Calculated properties

PET-OMAD-S (machine-learned potential) run on Hf2Pt2Se3STe4, two-dimensional (2D) nanosheet (remark: doubtful: the cells may differ in a second way, such as a distortion that only some of them made, so their differences needn't come from the stated change) finished: mixing energy relative to isostructural HfPtS2Te2 and HfPtSe2Te2 sheets = -0.631 meV/atom